{"compound": "orthorhombic SrO₂H₂", "space_group": "Pnma", "method": "HSE06", "volume [Å³ per atom]": 12}
{"compound": "monoclinic V₆O₁₃", "space_group": "C2/m", "method": "revPBE", "net moment [μB per atom]": 0.2}
{"compound": "monoclinic CdNa₂Ge₂Se₆", "space_group": "Cc", "method": "B3LYP", "remark": "it relaxed far from the starting structure", "lattice constant a [Å]": 8.011, "lattice constant b [Å]": 13.614, "lattice constant c [Å]": 12.702, "cell angle β [degrees]": 101.06}
{"compound": "zinc-blende GaN", "method": "revPBE+D3", "theoretical least direct gap [eV]": 1.72, "measured": "band gap 3.3 eV (zincblende, low temperature)"}